At the DFT (r2SCAN) level, Au3Pd3Mg [P6_3/m] shows a nearest neighbours (Pd–Au) of 2.77 Å and a nearest neighbours (Mg–Au) of 2.78 Å. At the DFT (r2SCAN) level, TiOF2 [C2221] shows a nearest neighbours (Ti–O) of 1.79 Å and a nearest neighbours (Ti–F) of 1.89 Å. At the DFT (r2SCAN) level, OsPrBa2O6 [Fm-3m] shows a nearest neighbours (Os–O) of 1.96 Å, a nearest neighbours (Pr–O) of 2.33 Å and a nearest neighbours (Ba–O) of 3.04 Å. At the DFT (r2SCAN) level, GaIrGe2 [Cmcm] shows a nearest neighbours (Ge–Ge) of 2.49 Å and a nearest neighbours (Ir–Ga) of 2.51 Å. At the DFT (r2SCAN) level, Pd14MnTi [P4/mmm] shows a nearest neighbours (Ti–Pd) of 2.71 Å, a nearest neighbours (Pd–Pd) of 2.72 Å and a nearest neighbours (Mn–Pd) of 2.74 Å. At the DFT (r2SCAN) level, Ca2AlGeP [P21/m] shows a nearest neighbours (Al–P) of 2.41 Å, a nearest neighbours (Al–Ge) of 2.56 Å and a nearest neighbours (Ca–P) of 2.86 Å. According to DFT (r2SCAN), In5IrPr [P4/mmm] has a nearest neighbours (Ir–In) of 2.77 Å, a nearest neighbours (In–In) of 2.94 Å and a nearest neighbours (Pr–In) of 3.30 Å. At the r²SCAN+U level, Cr2AcLaO8 [I-4m2] shows a nearest neighbours (Cr–O) of 1.70 Å, a nearest neighbours (La–O) of 2.51 Å and a nearest neighbours (Ac–O) of 2.54 Å. According to DFT (r2SCAN), Au2Pd6Ni [C2/m] has a nearest neighbours (Ni–Pd) of 2.67 Å, a nearest neighbours (Pd–Pd) of 2.68 Å and a nearest neighbours (Pd–Au) of 2.77 Å. According to DFT (r2SCAN), Pd5LaCaP2 [P4/mmm] has a nearest neighbours (P–P) of 2.31 Å, a nearest neighbours (Pd–P) of 2.42 Å, a nearest neighbours (Ca–Pd) of 2.93 Å, a nearest neighbours (Pd–Pd) of 2.93 Å and a nearest neighbours (La–Pd) of 3.15 Å. At the r²SCAN+rVV10 level, PbK6I8 [Fm-3m] shows a nearest neighbours (Pb–I) of 3.26 Å and a nearest neighbours (K–I) of 3.48 Å. According to DFT (r2SCAN), IrTbSi [Pnma] has a nearest neighbours (Ir–Si) of 2.46 Å and a nearest neighbours (Tb–Si) of 2.96 Å. At the DFT (r2SCAN) level, PtMg2 [I4/mcm] shows a nearest neighbours (Mg–Pt) of 2.71 Å. At the DFT (r2SCAN) level, Ir5RhNb2 [Pbam] shows a nearest neighbours (Ir–Ir) of 2.74 Å, a nearest neighbours (Nb–Ir) of 2.75 Å and a nearest neighbours (Rh–Ir) of 2.75 Å. According to r²SCAN+U+rVV10, VHg3O2F6 [C2/m] has a nearest neighbours (V–F) of 1.84 Å and a nearest neighbours (Hg–O) of 2.08 Å. According to r²SCAN+rVV10, PaHgKCl6 [P-31c] has a nearest neighbours (Pa–Cl) of 2.56 Å, a nearest neighbours (K–Cl) of 3.20 Å and a nearest neighbours (Hg–Cl) of 3.38 Å. According to r²SCAN+rVV10, VS2H [P2_1/m] has a nearest neighbours (H–S) of 1.37 Å and a nearest neighbours (V–S) of 2.29 Å. At the DFT (r2SCAN) level, Bi2Co2Hf5 [Cmce] shows a nearest neighbours (Hf–Co) of 2.61 Å and a nearest neighbours (Hf–Bi) of 3.09 Å. According to r²SCAN+rVV10, C24H24O2S6 [P-1] has a nearest neighbours (C–H) of 1.08 Å, a nearest neighbours (C–O) of 1.21 Å, a nearest neighbours (C–C) of 1.38 Å and a nearest neighbours (C–S) of 1.72 Å. At the DFT (r2SCAN) level, Rh12Ni3Cr [P4/mmm] shows a nearest neighbours (Ni–Rh) of 2.64 Å, a nearest neighbours (Rh–Rh) of 2.65 Å and a nearest neighbours (Cr–Rh) of 2.66 Å. According to r²SCAN+rVV10, Fr2RbCmCl6 [Fm-3m] has a nearest neighbours (Cm–Cl) of 2.68 Å, a nearest neighbours (Rb–Cl) of 3.05 Å and a nearest neighbours (Fr–Cl) of 4.06 Å. According to r²SCAN+rVV10, HfKH2Cl8 [P-1] has a nearest neighbours (H–Cl) of 1.31 Å, a nearest neighbours (Hf–Cl) of 2.41 Å and a nearest neighbours (K–Cl) of 3.11 Å. At the DFT (r2SCAN) level, Hf2Zn3Ga [Pmm2] shows a nearest neighbours (Zn–Zn) of 2.44 Å, a nearest neighbours (Zn–Ga) of 2.48 Å and a nearest neighbours (Hf–Zn) of 2.90 Å. At the DFT (r2SCAN) level, Rh2Mg3Ca [P6/mmm] shows a nearest neighbours (Mg–Rh) of 2.64 Å and a nearest neighbours (Ca–Rh) of 3.12 Å. According to DFT (r2SCAN), SnCoDy [Pnma] has a nearest neighbours (Co–Sn) of 2.64 Å and a nearest neighbours (Dy–Co) of 2.95 Å. According to DFT (r2SCAN), Fe7Y2 [R-3m] has a nearest neighbours (Fe–Fe) of 2.45 Å and a nearest neighbours (Y–Fe) of 2.99 Å. At the DFT (r2SCAN) level, Ga3ZnY2 [P3m1] shows a nearest neighbours (Zn–Ga) of 2.50 Å, a nearest neighbours (Ga–Ga) of 2.52 Å and a nearest neighbours (Y–Ga) of 3.05 Å. According to DFT (r2SCAN), Cs2PdH4F10 [P21/c] has a nearest neighbours (H–F) of 0.96 Å, a nearest neighbours (Pd–F) of 1.91 Å and a nearest neighbours (Cs–F) of 3.09 Å. At the DFT (r2SCAN) level, RbH2PO4 [I-42d] shows a nearest neighbours (H–O) of 1.20 Å, a nearest neighbours (P–O) of 1.54 Å and a nearest neighbours (Rb–O) of 2.96 Å. According to DFT (r2SCAN), Sn4Pd2CeSr [Amm2] has a nearest neighbours (Pd–Sn) of 2.58 Å, a nearest neighbours (Ce–Pd) of 3.46 Å and a nearest neighbours (Sr–Sn) of 3.49 Å. At the DFT (r2SCAN) level, Pd6ZnAl [P4/mmm] shows a nearest neighbours (Pd–Al) of 2.72 Å, a nearest neighbours (Pd–Pd) of 2.72 Å and a nearest neighbours (Pd–Zn) of 2.74 Å. At the DFT (r2SCAN) level, LaZrZn2 [P4/mmm] shows a nearest neighbours (Zr–Zn) of 2.86 Å and a nearest neighbours (La–Zn) of 3.27 Å.